Simulation summary

When Hg₂Al₅In₃Sb₈Te₂ (Pm) is calculated with PET-OMAD-S (machine-learned potential), the mean atomic volume is 32 Å^3/atom.
When HfCr3C2N2 (P-1) is calculated with HSEsol, the mean atomic volume is 9 Å^3/atom.
When Mg₂NiS₃O (Amm2) is calculated with PBEsol, the mean atomic volume is 16 Å^3/atom.
We ran r²SCAN on IrPtPd₂Ge₄ (iridium platinum palladium germanide) (Pm) and found that its mean atomic volume is 16 Å^3/atom.
We ran MACE-MPA-0 (machine-learned potential) on Ru₄Au₅ intermetallic (I4/mmm) and found that its mean atomic volume is 16 Å^3/atom.
We ran PET-MAD-S 1.6 (machine-learned potential) on FrAsH (C2/m) (remark: doubtful: it relaxed to a cell whose proportions differ from the given one's by over 8%) and found that its mean atomic volume is 31 Å^3/atom.
We ran PBEsol on Sn2SiTeSe2S (Cm) and found that its mean atomic volume is 29 Å^3/atom.
When In5Cl3I2 (C2/m) is calculated with HSE06, the mean atomic volume is 38 Å^3/atom.